{"formula": "hexagonal Ti (0001)/trigonal CaI2 (0001) interface", "xc": "r2SCAN+rVV10", "minimum distance across the interface d_min [Å]": 2.90, "interface dipole barrier [eV]": 1.46}
{"formula": "Cr7Zn2SbSe2S6", "sg": "P-31m", "xc": "DFT-r2SCAN", "crystal density [g/cm3]": 5.08, "E_hull (compound itself excluded from the hull) [meV atom⁻¹]": 167, "cohesive energy Ec [eV per atom]": 3.56, "density of states at the Fermi level [per eV per atom]": 0.37}
{"formula": "Zn0.9375Cd0.0625S0.25Se0.75/AlP heterostructure grown on GaAs0.1875P0.8125(110)", "xc": "HSE06+SOC", "remark": "this method failed a lab check: barrier for electrons", "conduction-band edge of AlP above that of Zn0.9375Cd0.0625S0.25Se0.75 [eV]": -0.222}
{"formula": "rutile-type RuO2 (110)/cubic CuI (110) contact", "xc": "r2SCAN+rVV10 with HSE06 band edges", "remark": "this method failed a lab check: a barrier's change between two metals on one substrate", "Ec − EF at the interface [eV]": 1.98, "EF − Ev at the interface [eV]": 0.575}
{"formula": "I4/mmm Ba3In2O6(001) on Fm-3m PbS(100)", "xc": "r2SCAN+rVV10 with HSE06 band edges", "valence-band edge of Ba3In2O6 above that of PbS [eV]": -2.26, "conduction-band edge of Ba3In2O6 above that of PbS [eV]": -0.592}
{"formula": "CuAu-I-type MnPt (101)/tetragonal Ir3Si (101) interface", "xc": "r2SCAN+rVV10", "work of separation [J m-2]": 4.33, "minimum distance across the interface d_min [Å]": 2.53, "Φ(MnPt) − Φ(Ir3Si) [eV]": -0.0690}
{"formula": "film of orthorhombic CaSO4 (010) on bixbyite Lu2O3 (100)", "xc": "r2SCAN+rVV10 with HSE06 band edges", "valence-band edge of CaSO4 above that of Lu2O3 [eV]": -0.803, "conduction-band edge of CaSO4 above that of Lu2O3 [eV]": 1.70}
{"formula": "orthorhombic CaSnO3 (001)/cubic ZnSe (110) interface", "xc": "r2SCAN+rVV10", "work of separation [J m-2]": 1.20, "minimum distance across the interface d_min [Å]": 1.98, "interface dipole barrier [eV]": -0.810}
{"formula": "film of B1 LiF (100) on NaCl-type LiI (100), lattice match 2", "xc": "r2SCAN+rVV10 with HSE06 band edges", "valence-band edge of LiF above that of LiI [eV]": -4.24, "conduction-band edge of LiF above that of LiI [eV]": 2.65}
{"formula": "hexagonal NbN (10-10)/cubic PbS (100) interface", "xc": "r2SCAN+rVV10", "remark": "this method failed a lab check: work of separation", "work of separation [J m-2]": 0.763}
{"formula": "CsCl-type HoRh (100)/tetragonal GeO2 (100) interface", "xc": "r2SCAN+rVV10", "minimum distance across the interface d_min [Å]": 2.13, "interface dipole barrier [eV]": -1.62}
{"formula": "film of α-GaGeTe (0001) on rhombohedral ScCl3 (0001)", "xc": "r2SCAN+rVV10 with HSE06 band edges", "valence-band edge of GaGeTe above that of ScCl3 [eV]": 4.17, "conduction-band edge of GaGeTe above that of ScCl3 [eV]": -0.178}
{"formula": "film of cubic SrTiO3 (100) on chalcopyrite CuAlTe2 (001)", "xc": "r2SCAN+rVV10 with HSE06 band edges", "valence-band edge of SrTiO3 above that of CuAlTe2 [eV]": 0.168, "conduction-band edge of SrTiO3 above that of CuAlTe2 [eV]": 1.39}
{"formula": "cubic ZnS (100)/tetragonal Sr2TiO4 (001) interface", "xc": "r2SCAN+rVV10", "work of separation [J m-2]": 1.15, "minimum distance across the interface d_min [Å]": 1.92, "interface dipole barrier [eV]": 2.67}
{"formula": "Fm-3m RbF(100) on P-4m2 AlInP2(112) [zincblende (110)], fit 3", "xc": "r2SCAN+rVV10", "work of separation [J m-2]": 0.342, "minimum distance across the interface d_min [Å]": 2.12, "interface dipole barrier [eV]": -1.65}
{"formula": "Pt (001) on a zircon-type ScPO4 (100) substrate", "xc": "r2SCAN+rVV10 with HSE06 band edges", "Ec − EF at the interface [eV]": 2.94}
{"formula": "AlZrHf2C2", "sg": "P63/mmc", "xc": "DFT-r2SCAN", "net magnetization [μB/atom]": 0.0}
{"formula": "tetragonal Zr2Si (101)/hexagonal ZnO (10-10) contact", "xc": "r2SCAN+rVV10 with HSE06 band edges", "remark": "this method failed a lab check: a barrier's change between two metals on one substrate", "Ec − EF at the interface [eV]": -0.134, "EF − Ev at the interface [eV]": 2.66}
{"formula": "ZrLa2K2O6", "sg": "Cmcm", "xc": "DFT-r2SCAN", "bulk modulus B0 [GPa]": 62}
{"formula": "tetragonal HfH2 (101)/cubic ZnS (100) contact", "xc": "r2SCAN+rVV10 with HSE06 band edges", "remark": "this method failed a lab check: a barrier's change between two metals on one substrate", "Ec − EF at the interface [eV]": 1.87, "EF − Ev at the interface [eV]": 1.54}
{"formula": "orthorhombic SrHfO3 (010)/t-HfO2 (001) interface, lattice match 2", "xc": "r2SCAN+rVV10", "work of separation [J m-2]": 1.80, "minimum distance across the interface d_min [Å]": 2.00, "interface dipole barrier [eV]": -0.823}
{"formula": "β-DyH2 (111)/hexagonal GaN (0001)A interface", "xc": "r2SCAN+rVV10", "remark": "this method failed a lab check: work of separation", "work of separation [J m-2]": 2.76}
{"formula": "Be2RuNi2Zr", "sg": "Cmmm", "xc": "DFT-r2SCAN", "net magnetization [μB/atom]": 0.0}
{"formula": "cubic SrF2 (111)/orthorhombic Ag2O3 (010) interface, lattice match 2", "xc": "r2SCAN+rVV10", "work of separation [J m-2]": 0.796, "minimum distance across the interface d_min [Å]": 2.02, "interface dipole barrier [eV]": -0.456}